Computed values

We ran r²SCAN on HSE06 geometries on Sr at the La position complexed with Y at the La position (SrLa–YLa) in hexagonal La2O3 (P-3m1) (defect charge 0, electron spin 1/2, point symmetry ~C1) (remark: a lower, rearranged state exists) and found that its total net spin on lanthanum atoms is 0.00 electrons, its total net spin on oxygen atoms is 1.02 electrons, its total net spin on strontium atoms is -0.01 electrons and its total net spin on yttrium atoms is -0.01 electrons.